DFT results

1. V4Au2CN (#164), Si substitutional on C, 1 in every 4 substituted: r2SCAN-L (remark: doubtful: it includes the strain energy of another functional's geometry) ΔE_sub 3.9 eV
2. Ba2In6Sn(11-20) slab (#164), 13.5 Å thick film: r2SCAN meta-GGA surface energy γ 0.5 J/m²
3. epsilon-InSe, Be substitutional on Se (site 2 of 2), 1 in every 16 substituted: HSE06+D3(BJ) theoretical energy gap between occupied and unoccupied states 0.000 eV
4. PtSn2V2Se10 (#8): r2SCAN+rVV10 lattice parameter along the a axis 13.27 Å, b 3.674 Å, c-axis lattice parameter 14.28 Å, mass per unit volume 6.346 g/cc, mean nearest-neighbour (NN) spacing 2.544 Å, conventional unit cell angle β 95.75 degrees
5. TiTa4NbC6 (Pmm2), Sc substituting for Ti, 1 in 4: r2SCAN meta-GGA D(E) averaged from about 0.4 eV below to about 0.4 eV above E_F 0.301 states/eV per atom
6. MgHgZn6SeSTe6 (#8): N12 volume 28 A^3/atom
7. La2ScAlO6 (#14), Lu substitutional on Sc, 1 in every 4 substituted: HSE06 hybrid DFT (remark: doubtful: it includes the strain energy of another functional's geometry) ΔE_sub 0.9 eV
8. purple plague (AuAl2): r2SCAN+SOC D(E) averaged from about 0.4 eV below to about 0.4 eV above E_F 0.271 states/eV per atom
9. Mo2SSe2Te (#187): r2SCAN meta-GGA theoretical largest E_g near the Fermi energy 0.212 eV, theoretical energy gap between occupied and unoccupied states 0.212 eV
10. SrGaN(100) slab (#129), 9.4 Å thick film: mBEEF theoretical band gap 0.0 eV
11. Zr6Ru2PtSi6 (Immm): DFT (PBEsol) ΔH_f -1.0 eV per atom
12. Ti4CoNi (#65): DFT (PBEsol) (remark: doubtful: it relaxed to a cell whose proportions differ from the given one's by over 8%) volume 14 A^3/atom
13. CoIr2Cu3Al3 (#42): r2SCAN meta-GGA D(E) averaged from about 0.4 eV below to about 0.4 eV above E_F 0.417 states/eV per atom, mixing energy relative to CoCuAl and IrCuAl in the I4mm structure 2.793 meV per atom
14. AuAgCuIn (#156): HSE06 hybrid DFT D(E) averaged from about 0.2 eV below to about 0.2 eV above E_F 0.271 states/eV per atom
15. TiTa3Co7Cu (P3m1), neutral Co-on-Ta antisite (next to 12 Co, 3 Ta and 1 Ti), 36-atom cell: r2SCAN meta-GGA (remark: doubtful) D(E) averaged from about 0.4 eV below to about 0.4 eV above E_F 0.989 states/eV per atom, spin polarization around the Fermi energy -13.74 %, net spin magnetic moment per cell 31.18 μB, maximum site-projected spin moment 1.692 μB
16. Tl4InBr5(100) slab (#87), 20.7 Å thick film: DFT (PBEsol) E_vac − E_CBM 3.3 eV
17. Sr2AuN(11-20) slab (#166), 5.7 Å thick film: DFT (PBEsol) surface energy γ 0.8 J/m²
18. Zr4NiSn (#124): HSE06 hybrid DFT D(E) averaged from about 0.4 eV below to about 0.4 eV above E_F 0.811 states/eV per atom
19. In4GaAs2Sb3 (Imm2): PET-OMAD-S (machine-learned potential) volume 31 A^3/atom
20. Fe3Co4NiB4 (#35), neutral Ni on the Fe site (next to 4 B, 8 Co, 2 Fe and 1 Ni), 36-atom supercell, elemental reference states: r2SCAN+rVV10 ΔE_f 0.0 eV
21. MnCoNiSe3 (#11): r2SCAN+rVV10 (remark: doubtful) lattice parameter along the a axis 6.919 Å, b 3.511 Å, c-axis lattice parameter 9.378 Å, mass per unit volume 6.088 g/cc, mean nearest-neighbour (NN) spacing 2.370 Å, conventional unit cell angle β 101.4 degrees
22. H2MoO3Cl2 (#31), Ta substitutional on Mo, 1 in every 4 substituted: rev-vdW-DF2 lattice parameter along the a axis 9.083 Å, b 3.868 Å, c-axis lattice parameter 6.946 Å, average distance from the impurity site to the 2 nearest atoms 1.862 Å, change in average atomic volume 0.207 %
23. MgMnBi2S4Cl2 (C2/m), neutral Cl interstitial, 30-atom cell, from the pure elements: r2SCAN+rVV10 (remark: not the ground state) ΔE_f 1.0 eV
24. Sn2SeTe (I41/amd): DFT (PBEsol) optical reflectivity at a wavelength of 589 nm 72.64 %, n at 589 nm 3.465, n at 193 nm 1.375, k (193 nm) 1.999